Simulation summary

Calculations on RbAgBr2 (space group R-3m, #166) with PBEsol yield a heat of formation of -1.08 eV/atom.
With rev-vdW-DF2, we obtain for SrAl2S2Se2 (space group Cccm, #66) (remark: doubtful: it includes the strain energy of another functional's geometry) a heat of formation of -1.45 eV/atom.
With HSE06+D3(BJ), we obtain for PN2Br5 (space group P1, #1) a heat of formation of -0.39 eV/atom.
Calculations on Cd2OSe (space group Fdd2, #43) with PBEsol (remark: doubtful: it relaxed to a cell whose proportions differ from the given one's by over 8%) yield a heat of formation of -0.75 eV/atom.
With LDA, we obtain for RaSrPd2O6 (space group P3m1, #156) (remark: doubtful: it includes the strain energy of another functional's geometry) a heat of formation of -1.78 eV/atom.
Calculations on Cd2YBiO6 (space group R3, #146) with r2SCAN+rVV10 yield a heat of formation of -1.89 eV/atom.
With AM05, we obtain for Ag4SrAs2 (space group R-3m, #166) a heat of formation of -0.32 eV/atom.
Calculations on KBa2SbO (space group P4/mmm, #123) with MACE-MPA-0 (machine-learned potential) yield a heat of formation of -1.51 eV/atom.
Calculations on Hf2Ta2C3N (space group Pmmm, #47) with r2SCAN yield a heat of formation of -1.11 eV/atom.
Calculations on Pb3S2Se (space group C2/c) with TM (remark: doubtful: it includes the strain energy of another functional's geometry) yield a heat of formation of -0.58 eV/atom.
Calculations on Ti2NbAl9 (space group Fmmm, #69) with LDA (remark: doubtful: it includes the strain energy of another functional's geometry) yield a heat of formation of -0.43 eV/atom.
Calculations on Pb7Si (space group R3m, #160) with PET-OMat-S (machine-learned potential) yield a heat of formation of 0.36 eV/atom.
Calculations on ordered CdSe0.5Te0.5 (space group R3m, #160) with mBEEF yield a heat of formation of -0.60 eV/atom.
Calculations on Ti3S2Se2Te2 (space group P3m1, #156) with rVV10 yield a heat of formation of -1.06 eV/atom.
Calculations on PtNi3Al4 (space group Cmmm, #65) with PBEsol yield a heat of formation of -0.74 eV/atom.
Calculations on VSe2 (space group P63mc, #186) with PBEsol (remark: doubtful: it includes the strain energy of another functional's geometry) yield a heat of formation of -0.67 eV/atom.
With revTPSS, we obtain for ordered Mg0.25Cd0.25Hg0.5Te (space group P-42m, #111) a heat of formation of -0.36 eV/atom.
Calculations on HfZrTiSe6 (space group Cm, #8) with r2SCAN+D3(BJ) yield a heat of formation of -1.46 eV/atom.
With r2SCAN, we obtain for MgGeS2 (space group R-3m, #166) a heat of formation of -0.86 eV/atom.
Calculations on Na2LiAg3C6 (space group R32, #155) with PET-OMat-S+D3(BJ) (machine-learned potential) yield a heat of formation of 0.47 eV/atom.
Calculations on ordered InP0.25As0.5Sb0.25 (space group P-4m2, #115) with r2SCAN-L yield a heat of formation of -0.29 eV/atom.
Calculations on ScPdAu4 (space group C2/m, #12) with HSE06 (remark: doubtful: it includes the strain energy of another functional's geometry) yield a heat of formation of -0.52 eV/atom.
Calculations on ordered PtSi0.5Ge0.5 (space group Pmc21, #26) with PET-OMAD-S (machine-learned potential) yield a heat of formation of -0.61 eV/atom.
With PBEsol, we obtain for Na2MgZrS4 (space group P2/m, #10) a heat of formation of -1.49 eV/atom.